First-principles data

[DFT-r2SCAN] Rb2Zn5As4 in Cmcm: bulk modulus = 51 GPa